Crystal  Case  Method  Remark  Initial-state ΔBE(Ga 1s) vs. the Ga mean in the defect-free film [eV]  Initial-state Ga 1s core-level shift (CLS) from the same atom's binding energy in the pristine structure [eV]
a-InGaZnO4 model prepared by cooling at 270 K/ps  Ga atom (neighbours O at 1.77, 1.80, 1.87 and 1.88 Å; nearest metal In at 2.94 Å; 2.42 Å from the defect) at interstitial H (charge +1; as a hydroxyl; nearest metals Ga at 2.4 Å, Ga at 2.6 Å, In at 2.7 Å, In at 2.8 Å and Ga at 2.9 Å)  r2SCAN  not checked against measurements; a learned potential made the glass; without the cell's charged background, about 0.2 eV higher per unit of positive charge; with the core hole its sign may differ  0.28  0.41